First-principles data

- hydroxylated monoclinic HfO2(-111) slab carrying 2.3 bridging and 2.3 terminal OH groups per square nanometer, band of the Hf-O stretch of OH bonded to Hf (one mode per cell) at the reacting site before the step O-H* + O-Hf(OH)3* → (O)2Hf(OH)2* + H2O (earlier: HfCl4 binds at O-H and loses Cl as HCl, then H2O replaces the grafted group's Cl with OH, releasing HCl (three times)), lateral cell size 1.3 nm²: PBEsol mean length of the bonds involved in the stretch 1.918 Å